Formula, Case, Theory, Remark, Result
cubic yttrium oxide, "Cu_Y, charge +1, spin 1/2, on the Y site with 6 O at a mean 2.28 Å, about C1 symmetry, nucleus: Y with 6 O at 2.21 to 2.44 Å, 2.33 Å from the atom with the most spin", PBEsol on HSE06 geometries, hardly checked against measurements for such a metal; the isotropic part lacks core polarization, isotropic hyperfine constant a of yttrium-89 5.38 MHz; anisotropic ⁸⁹Y hyperfine parameter b (A∥ = a + 2b) 0.10 MHz
amorphous In-Ga-Zn oxide (In:Ga:Zn = 1:4:1), "In atom (bonded to 5 O; to 6 O without the defect; 3.96 Å from the defect) at an O vacancy (charge +2; the missing O was bonded to 2 Ga and 1 Zn; nearest metals Zn at 2.0 Å, Ga at 2.4 Å, Ga at 3.0 Å, Zn at 3.5 Å and In at 3.6 Å)", LAK on r²SCAN geometries, "such values missed their lab check, which had only other elements; a learned potential made the glass", ¹¹⁵In nuclear quadrupole coupling constant (C_Q) 166 MHz
hexagonal lanthanum oxide, "nearest-neighbor Ge_La–F_O pair, charge +2, on the O site with 6 La at 2.73 Å, atom: Ge with 4 O at 1.78 to 1.81 Å, part of the defect", HSE06 ΔSCF on r²SCAN geometries, such values missed their lab check, Ge 2p XPS chemical shift vs. Ge on the La site (q = +1) 0.07 eV
amorphous Ga-Zn-O with Ga:Zn = 1:2, "O atom (bonded to 3 Ga and 1 Zn; 3.48 Å from the defect) at interstitial H (charge +1; as a hydroxyl; nearest metals Zn at 2.3 Å, Zn at 2.4 Å, Ga at 2.5 Å, Zn at 2.8 Å and Zn at 3.0 Å)", LAK on r²SCAN geometries, such values missed their lab check; a learned potential made the glass, ¹⁷O quadrupole coupling constant (C_Q) 2.24 MHz